formula & functional & remark & result \\
\hline
atomic Si adsorbed on Si-terminated tetragonal MoSi2(112) & rev-vdW-DF2 & - & shortest adsorbate-surface Si-Si bond length 2.50 Å; nearest-neighbour Si_ads–Mo_surf distance 2.93 Å \\
SiBr/C54-TiSi₂(131) (Si/Ti-terminated, axis convention a < b < c) & rev-vdW-DF2 & some starts fell apart, so it may be short-lived & shortest adsorbate-surface Si-Si bond length 2.41 Å; nearest-neighbour Si_ads–Ti_surf distance 2.56 Å; nearest-neighbour Br_ads–Ti_surf distance 2.51 Å; intra-adsorbate Si–Br bond length 2.51 Å \\